DFT results

We ran HSE06 on Zr4FeNi (space group I422) and found that its calculated band gap Eg is 0.00 eV.

We ran vdW-DF2 on Ta7VC4 (space group Pm) and found that its calculated band gap Eg is 0.00 eV.

When lapieite (CuNiSbS3) (-0.5% biaxial strain in the (001) plane) is calculated with HSE06, the calculated band gap Eg is 1.41 eV.

When Ti4PtGa (space group I422) (+2.4% biaxial strain in the (110) plane, other dimensions held) is calculated with PBEsol, the calculated band gap Eg is 0.00 eV.

We ran PBEsol on Bi2Si3O9 (space group P63/m) and found that its calculated band gap Eg is 3.46 eV.

When FeZnTi2O6 (space group R3) is calculated with PBEsol, the calculated band gap Eg is 0.00 eV.

When ordered MgSnSb0.5P0.5As (space group P1) is calculated with HSE06, the calculated band gap Eg is 1.16 eV.

We ran EV93 on Al2PSb (space group Fdd2) (I-4 order) and found that its calculated band gap Eg is 1.59 eV.

We ran r2SCAN on KLiZn3O4 (space group Cm) (+0.5% biaxial strain in the (001) plane) and found that its calculated band gap Eg is 2.16 eV.

When AuIn4 (space group I41/a) is calculated with WC, the calculated band gap Eg is 0.00 eV.

When PbCd4Te5 (space group R3m) is calculated with PBEsol, the calculated band gap Eg is 0.87 eV.

When Mo4CoNi3Si4 (space group Pm) (on the lattice of Ti4CoNi3Si4) is calculated with PBEsol, the calculated band gap Eg is 0.00 eV.

When BaIn4Sb2 (space group C2/m) (+2.25% shear strain between [001] and [010]) is calculated with LDA, the calculated band gap Eg is 0.00 eV.

When W2Mo2Se3Te5 (space group Cm) (at 2 GPa) is calculated with r2SCAN, the calculated band gap Eg is 0.76 eV.

We ran LAK on ordered Ta0.625Nb0.375 (space group P4/mmm) and found that its calculated band gap Eg is 0.00 eV.

When ScPtAlGe (space group Cmcm) is calculated with r2SCAN (remark: doubtful: it relaxed to a cell whose proportions differ from the given one's by over 8%), the calculated band gap Eg is 0.00 eV.